DFT results

At the r2SCAN+rVV10 level, BiAm$_3$ (space group P6$_3$/mmc) shows a magnetisation of 2.15 T and a spin polarisation at Fermi level of 72 %.

At the r2SCAN+rVV10 level, Ca4InN (space group Cmcm) shows a site moments (In) of -0.12 μB.

According to r2SCAN, MoO$_3$ (space group P6/mmm) has a bulk modulus of 176 GPa.

At the r2SCAN level, Au$_6$Cu$_5$Pd (space group Immm) shows a permittivity at 633 nm (ε1) of -9.5 and a permittivity at 633 nm (ε2) of 11.

At the r2SCAN level, Os$_2$CuBa$_3$O$_9$ (space group C2/m) shows a magnetic moment of 0.0 μB/atom.

According to r2SCAN+U, Mn$_3$NiZn$_2$O$_8$ (space group C2/m) has a magnetic moment of 0.6 μB/atom.

At the r2SCAN level, Ga$_2$MnSe$_3$S (space group P1) shows a mean Bader basin volume (Mn) of 15.2 Å³, a mean Bader basin volume (Ga) of 14.1 Å³, a mean Bader basin volume (Se) of 32.6 Å³ and a mean Bader basin volume (S) of 29.5 Å³.

According to r2SCAN, FePd4PtP (space group P4/mmm) has a states at the Fermi level per eV per atom of its element (Fe 3d) of 0.63, a states at the Fermi level per eV per atom of its element (Pd 4d) of 0.12, a states at the Fermi level per eV per atom of its element (Pt 5d) of 0.21 and a states at the Fermi level per eV per atom of its element (P 3p) of 0.18.

According to r2SCAN+rVV10, C30H20Cl2 (space group P-1) has a calculated band gap of 1.7 eV.

At the r2SCAN level, BiScO3 (space group R3m) shows a bulk over shear modulus of 2.18, a longitudinal sound speed of 4.62 km/s, a transverse sound speed of 2.47 km/s, a mean sound speed of 2.76 km/s, a Debye temperature of 335 K and a minimum lattice thermal conductivity of 0.89 W/(m K).

According to r2SCAN, Pa$_4$CdO$_{10}$ (space group I4/m) has a plasma frequency of 0.73 eV, a rms Fermi velocity of 0.89 ×10⁵ m/s, a resistivity times mean free path of 91.7 ×10⁻¹⁶ Ω m², a lowest plasma frequency of 0.59 eV, a highest plasma frequency of 0.79 eV and a resistivity times mean free path along best axis of 77.7 ×10⁻¹⁶ Ω m².

According to r2SCAN, Zn11Ga17Al (space group Cm) has a volume of 17 Å³/atom.